## formation of Al(CH3)2* and H* from AlH(CH3)2* on the Al/Sc-terminated Al3Sc(111) slab with I preadsorbed at an areal density of 5.2 nm⁻², 1.16 nm² cell
RPBE//rev-vdW-DF2 results
remark: any barrier to entering the layer is left out
energy of the transition state relative to the gas-phase reactant: -0.07 eV

## 6-atom Zn cluster on the bare RuAl(110) surface, lowest form found, unreacted with the surface
DFT (PBEsol) results
remark: the same calculation in r2SCAN+rVV10 missed its lab check; a larger cell may hold a lower, longer shape
binding energy per atom against isolated adatoms (positive if bound): 0.14 eV
energy to detach one atom as an isolated adatom: 0.25 eV
energy per atom relative to the bulk metal: -0.50 eV
binding energy per atom against free atoms (positive if bound): 2.08 eV
energy to split into adsorbed clusters of 4 and 2 atoms: 0.34 eV
energy to split into adsorbed clusters of 3 and 3 atoms: -0.12 eV

## bare, unpassivated (100) MgO, C atom (bonded to H and 2 C, and to Mg of the surface) of intact adsorbed hexafluoroacetylacetone (enol), coverage 0.71 per nm²
r2SCAN ΔSCF on r2SCAN+rVV10 geometries results
remark: its lab check passed, but had no case like this; at best metastable, as a reacted form is lower; a bond of the surface opens
core-level C 1s binding energy (from the vacuum level of the adsorbate-free surface, calibrated to one measured line): 288.59 eV

## clean surface of InGaZnO4 in the amorphous phase, Hf atom (in C4H12HfN2; bonded to 2 N, and to 3 O of the surface) of the adsorbed product of the step Hf(NMe2)3* → Hf(NMe2)2* + NMe2* (earlier: Hf(NMe2)4 dissociates at its bond to NMe2), coverage 0.86 per nm²
PBEsol ΔSCF on r2SCAN+rVV10 geometries results
remark: not checked against measurements; one small patch, and a learned potential made the glass; the product may have lower forms; less sure for a transition metal in a compound
core-level Hf 4f7/2 binding-energy shift (relative to Hf bonded to 4 N in gaseous Hf(NMe2)4): 0.97 eV

## the reaction SiF2I2* → SiFI2* + F* on Si/Ti-terminated C54-TiSi2(131) (axes a < b < c)
r2SCAN+rVV10//rev-vdW-DF2 results
remark: the same calculation in rev-vdW-DF2 missed its lab check; it probably has a faster way to split; only an estimate, as no saddle converged; a reactant or product has no intact minimum
energy of the transition state relative to the gas-phase reactant: -1.15 eV

## the gas-phase abstraction Cu(iPr-amd) + OH → Cu(CH3CH(CH2)NC(CH3)NCH(CH3)CH3) + H2O, iPr-amd: N,N'-diisopropylacetamidinate
ωB97X-D3(BJ) results
reaction entropy at 298 K and 1 bar: 0.2 J/(mol K)

## hydroxylated monoclinic HfO2(-111), with 2.3 terminal OH and 2.3 bridging OH per nm², band of the Hf-O stretch of OH bonded to Al and Hf (one mode per cell) at the reacting site after the step O-H* + AlEt3 → O-AlEt2* + C2H6, 1.3 nm² cell
rev-vdW-DF2 results
remark: the product may have lower forms
mean length of the stretching bonds: 2.164 Å

## gaseous GeH2(C2H4), name: (ethylene)dihydridogermanium
G0W0@ωB97X-D3(BJ)//ωB97X-D3(BJ) results
remark: not checked against measurements
binding energy of occupied level 8 (counted from the highest, with levels of like energy grouped): 20.3 eV
binding energy of occupied level 9 (counted from the highest, with levels of like energy grouped): 25.3 eV

## Mg on the Hf sublattice at the 180° domain boundary on (010) in polar orthorhombic HfO2 (Pca2_1, No. 29), with the tetragonal pattern kept and the polar layers in register, charge -2, defect at (0, 0, 0) of the non-polar parent's cell, one defect per 53 Å² of wall, wall moving with oxygen staying in its cation tetrahedron
r2SCAN on r2SCAN+rVV10 geometries results
remark: not checked against measurements
barrier for the same area of wall without the defect: 0.282 eV

## protolytic elimination of HF from Rh(NH2)F5 + NH3 to form Rh(NH2)2F4 in the gas phase
r2SCAN-D4//ωB97X-D3(BJ) results
remark: the same calculation in ωB97M-V missed its lab check on transition metals' reaction enthalpies; spin-contaminated
reaction enthalpy at 298 K: -104.9 kJ/mol

## clean NiSi(010) (Pnma setting, b the shortest axis), I atom (bonded to Si of the surface) of reacted TiI4 (split into I2Ti (on Ni and Si), I (on Si) and I (on Ni)), coverage 0.89 per nm²
RPBE ΔSCF on r2SCAN+rVV10 geometries results
remark: its lab check passed, but had no case like this; the thin slab distorts; the surface is metastable, as it has a lower form; other products may be lower
core-level I 3d5/2 binding energy (from the Fermi level, calibrated to one measured line): 619.27 eV

## bare (-111) surface of monoclinic ZrO2, F atom (in F3S; bonded to S, and to Zr of the surface; F-S 1.86 Å, F-surface Zr 2.29 Å) of reacted SF4 (split into F3S (on O and Zr) and F (on Zr)), coverage 0.75 per nm²
r2SCAN ΔSCF on r2SCAN+rVV10 geometries results
remark: not checked against measurements; other products may be lower
core-level F 1s binding-energy shift (relative to F bonded to S in gaseous SF4, a mean over 4 such atoms): -3.45 eV
initial-state part of the F 1s shift (relative to F bonded to S in gaseous SF4, a mean over 4 such atoms): -1.24 eV
final-state (screening) part of the F 1s shift (relative to F bonded to S in gaseous SF4, a mean over 4 such atoms): -2.21 eV

## diamond-cubic Ge (Fd-3m, cubic), substitutional S atom neighboring a substitutional Si atom, at the measured lattice, charge +1, spin 1/2, about Cs symmetry, nucleus: Ge with 4 Ge at 2.44 to 2.45 Å, 6.09 Å from the atom with the most spin, mean of 2 alike
PBEsol on HSE06 geometries results
remark: the isotropic part lacks core polarization
isotropic ⁷³Ge hyperfine coupling a: -9.94 MHz
axial ⁷³Ge hyperfine coupling b (A∥ = a + 2b): -0.88 MHz

## In-Zn-O in the amorphous phase (In:Zn at. ratio 1:5), In atom (neighbours O at 2.09, 2.12, 2.16, 2.24, 2.35 and 2.44 Å; nearest metal Zn at 3.07 Å), defect-free, quenched sample 6
HSE06 ΔSCF on r2SCAN geometries results
remark: not checked against measurements; a learned potential made the glass
core-level In 3d binding-energy shift (relative to its element's mean in the defect-free film): -0.05 eV

## bilayer ZnBr2 with CdI2-type layers in parallel AbC AbC registry, sites lettered from the bottom, anions in capitals
optB86b-vdW results
remark: not checked against measurements
valence band maximum relative to the vacuum above: -7.069 eV
conduction band minimum relative to the vacuum above: -3.774 eV

## antipolar orthorhombic (Pbca) HfO2 with Y on 6.25% of the cation sites and compensating vacancies on 1.56% of the O sites, clamped to the polar phase's (111) plane at +1% biaxial strain, in its own lowest orientation, one quasi-random Hf30Y2O63 cell
HSE06 on r2SCAN+rVV10 geometries results
remark: not checked against measurements
energy relative to the polar Pca21 film: -8.2 meV per formula unit

## the reaction Hf(HN(CH3)2)(N(CH3)2)2N* → Hf(N(CH3)2)2N* + HN(CH3)2* on Hf/N-terminated HfN(100)
r2SCAN+rVV10//rev-vdW-DF2 results
remark: the same calculation in rev-vdW-DF2 missed its lab check; no saddle, and the path may rise further
energy of the proposed path's top above the adsorbed reactant: 1.12 eV

## Ni(dmap)2 adsorbed on Al/Ni-terminated NiAl(110) precovered with 1.8 CH3CH(CH2)CH3 per nm², 1.64 nm² cell, dmap: 1-dimethylamino-2-propoxide
rev-vdW-DF2 results
remark: this method missed its lab check on clean surfaces
adsorption energy (negative if bound): -2.13 eV
change in adsorption energy from the clean surface (positive if weaker): -0.10 eV

## Ga-Zn-O in the amorphous phase (Ga:Zn at. ratio 1:2), O atom (neighbours Ga at 1.81 Å (which has 4 O), Ga at 1.82 Å (4 O), Zn at 2.01 Å (4 O); 3.4 Å from the defect) at an O vacancy holding one H (charge +1; as H on metal; the missing O was bonded to 1 Ga and 3 Zn; nearest metals Zn at 1.8 Å, Zn at 1.9 Å, Zn at 2.8 Å, Ga at 3.0 Å and Zn at 3.2 Å)
DFT (r2SCAN) results
remark: not checked against measurements; a learned potential made the glass; includes a lasting rearrangement of the glass; without the cell's charged background, about 0.2 eV higher per unit of positive charge; with the core hole its sign may differ
initial-state O 1s binding-energy shift (relative to its element's mean in the defect-free film): -0.09 eV
initial-state O 1s binding-energy shift (relative to the same atom without the defect): -0.19 eV

## hydrolytic cleavage of the aluminum–nitrogen bond of the AlN model compound AlCl2(H2O)-NH2 by H2O in an aqueous medium, 3 further explicit waters, in pure water, hydrolysis
LC-ωPBE-D3(BJ)/SMD//B3LYP-D4 results
remark: this method missed its lab check; the change with temperature is unreliable; the metal has fewer neighbors than in many solids, so may react far more easily than its film; the metal may hold too few waters; ωB97M-V's barriers on metals are below measured ones
log10 of the Eyring rate per bond in s⁻¹ (80 °C, in pure water): 6.5
log10 of the Eyring rate per bond in s⁻¹ (160 °C, in pure water): 6.4

## the reactant complex of the gas-phase ligand exchange NiCl2 + SiH2I2 → NiClI + SiH2ClI, triplet
ωB97M-V//ωB97X-D3(BJ) results
remark: not checked against measurements
enthalpy at 298 K relative to the separated reactants: -52.4 kJ/mol

## the reaction Cu(Me-amd)* → Cu(CH3NC(CH3)NCH2)* + H* on Al-terminated θ-CuAl2(001) precovered with 21.9 Cu per nm², 1.46 nm² cell, Me-amd: N,N'-dimethylacetamidinate
optB88-vdW//rev-vdW-DF2 results
remark: the same calculation in rev-vdW-DF2 missed its lab check on clean surfaces' barriers; the layer has a lower arrangement that the search missed; the surface itself rearranges; counts from the reactant's rearranged layer; the top may be too high, as its layer is in a higher form than the reactant's; the layer is metastable
energy of the transition state relative to the gas-phase reactant: -2.97 eV

## F at the Cu(111)/B1-TaN(111) CSL interface (Ta termination), one solute atom per 0.72 nm², matched at 13:9 surface cells, rotated by 13.9°, TaN strained by -2.3% and -2.3%
DFT (PBEsol) results
remark: the same calculation in r2SCAN missed its lab check; an idealized interface, with no sites tried inside the TaN; the partner has distorted; the conductor would break within itself first
Rice-Wang change in the work of separation per solute atom (negative if embrittling) (solute on the TaN fracture surface): -3.04 eV

## cubic Mo3Si (Pm-3n, cubic), Pd dopant on a Mo site
RPBE on r2SCAN geometries results
remark: not checked against measurements
solution energy (against bulk Pd and bulk Mo): 1.37 eV

## Ga on Mo's site in free-standing monolayer 2H-MoTe2
hybrid DFT (HSE06) results
remark: may be a broken-symmetry spin state; such sites, shapes and spins missed their lab check
net spin moment (charge -2): 1 μB

## wurtzite AlN, Zn dopant on an Al site neighboring a missing Al atom, charge -1, spin 3/2, about Cs symmetry, nucleus: Zn with 4 N at 1.97 to 2.03 Å, part of the defect, 1.97 Å from the atom with the most spin
PBEsol on HSE06 geometries results
remark: the isotropic part lacks core polarization
isotropic ⁶⁷Zn hyperfine coupling a: -5.96 MHz
axial ⁶⁷Zn hyperfine coupling b (A∥ = a + 2b): 1.34 MHz

## a bilayer of SnSSe (S-Sn-Se from the bottom) on SnSSe (Se-Sn-S from the bottom) in AcB BcA stacking, sites lettered from the bottom, anions in capitals
HSE06-D3(BJ) on r2SCAN+rVV10 geometries results
remark: not checked against measurements; sensitive to the layer spacing, which this method didn't relax
energy relative to AcB CaB stacking: 125.82 meV per unit cell

## bond scission of adsorbed CH3NCH that gives CH2NCH* and H* on platinum (111)
harmonic transition-state theory on rev-vdW-DF2 results
remark: this method missed its lab check on barriers
log10 of the forward rate constant in s⁻¹ (200 °C): 4.9
log10 of the forward rate constant in s⁻¹ (300 °C): 6.1
log10 of the forward rate constant in s⁻¹ (400 °C): 7.0
log10 of the backward rate constant in s⁻¹ (300 °C, per site at unit coverages): 7.5

## H interstitial near the Si(001) interface with HfSiO4, 0.6 Å into the Si from interface 1, the upper (001) face of Si against HfSiO4, bonded to 1 O at charge +1, bonded to 2 Hf at charge -1
TASK results
remark: one site in one model; its depth differs with its charge; the same calculation in HSE06 missed its lab check
transition level above valence band of Si (+1/-1): 0.68 eV

## gaseous GaCl2(iPr-amd), name: dichloro(N,N'-diisopropylacetamidinato)gallium
G0W0@ωB97X-D3(BJ)//ωB97X-D3(BJ) results
remark: not checked against measurements
binding energy of occupied level 2 (counted from the highest, with levels of like energy grouped): 10.8 eV
binding energy of occupied level 3 (counted from the highest, with levels of like energy grouped): 10.8 eV
binding energy of occupied level 4 (counted from the highest, with levels of like energy grouped): 11.0 eV
binding energy of occupied level 5 (counted from the highest, with levels of like energy grouped): 11.6 eV
binding energy of occupied level 6 (counted from the highest, with levels of like energy grouped): 11.9 eV
binding energy of occupied level 7 (counted from the highest, with levels of like energy grouped): 12.4 eV

## Ga-Zn-O in the amorphous phase (Ga:Zn at. ratio 5:1), O atom (bonded to 3 Ga; 3.65 Å from the defect) at interstitial H (charge -1; as a hydroxyl; nearest metals Ga at 2.2 Å, Zn at 2.5 Å, Ga at 2.5 Å, Ga at 2.7 Å and Ga at 3.1 Å)
HSE06 on r2SCAN geometries results
remark: such values missed their lab check; a learned potential made the glass; metals trap two of the electrons; includes a lasting rearrangement of the glass
quadrupole coupling C_Q of ¹⁷O: 3.84 MHz

## MoF5·CH3CH(CH3)OH adduct preceding gas-phase protolysis to Mo(CH3CH(CH3)O)F4 and HF, doublet
ωB97M-V//ωB97X-D3(BJ) results
remark: not checked against measurements
enthalpy at 298 K relative to the separated reactants: -109.9 kJ/mol